DFT results

When scandium bismuth phosphide (Sc6Bi2P) (P-62m, #189) is calculated with r2SCAN meta-GGA, the crystallographic density Dx is 5.906 g/cm³, the ⟨dNN⟩ is 2.851 angstrom, the a is 7.699 angstrom, the unit-cell parameter c is 3.936 angstrom and the Sc-site bond distance averaged over the first neighbor shell is 3.068 angstrom.

We ran rVV10 on C6H6INO (P21) (remark: doubtful) and found that its electron band mass is 4.26 m₀.